Simulation summary

| Compound | Symmetry | System | Functional | Remark | Energy relative to the Cm order with 71% unlike pairs [meV/atom] |
|---|---|---|---|---|---|
| InGaAlN₃ | Cm | Cm-ordered, unlike-pair fraction 57% | GGA-PBEsol | - | 1.180 |
| InGaAlAs3 | Pmm2 | - | GGA-PBEsol | doubtful: it includes the strain energy of another functional's geometry | -0.866 |
| CdHgZnTe₃ | Cm | Cm-ordered, unlike-pair fraction 57% | Stillinger-Weber (force field) | - | -0.010 |